With ωB97M-V//ωB97X-D3(BJ), we obtain for the abstraction reaction PtF₆ + CH₃ → PtF₅ + CH₃F in the gas phase (remark: this method missed its lab check on activation energies; spin-contaminated; part of the path wasn't followed, so the barrier may be higher; strong spin-orbit coupling is left out) a transition-state enthalpy at 298 K (relative to the separated reactants, doublet path) of 1.1 kJ/mol.
Calculations on the gas-phase reaction C6H5NH2 + SiCl(OSiH3)3 → HCl + Si(OSiH3)3(NHC6H5) (second reactant: a molecular model of a chloride; surface modeled: silica) with ωB97M-V//ωB97X-D3(BJ) (remark: not checked against measurements) yield an enthalpy of the singlet transition state for step 2 of 2 relative to the separated reactants at 298 K of 2.3 kJ mol⁻¹.